Computed values

Formula; System; Functional; Remark; Binding energy of F relative to a free F atom (positive if bound), charge state +1 before and after binding [eV]; E_bind of F (isolated-atom reference, positive = stable against loss of the atom), E_F at the amorphous InGaZnO₄ VBM [eV]; Energy gain on capture of a free F atom (positive if bound), Fermi level at the centre of the a-InGaZnO₄ gap [eV]; E_bind of F (isolated-atom reference, positive = stable against loss of the atom), E_F at the amorphous InGaZnO₄ CBM [eV]
V_O–F complex near the a-SiO₂/a-InGaZnO₄ interface, model 2; 0.5 Å into the amorphous SiO2 from interface 2; HSE06; "one site in one model; includes a wider rearrangement of the stack; not checked against measurements"; 6.73; 3.62; 4.94; 6.20